First-principles data

According to RPBE//r²SCAN+rVV10, F-covered GaN(101̄0) at a coverage of 6.1 F atoms/nm², starting from the clean surface (periodic surface cell, 0.99 nm² in area) (remark: a rebuilt layer, which a real surface needn't reach) has a ΔE_vac vs. the unmodified surface (referenced to the potential deep in the slab) of 1.22 eV.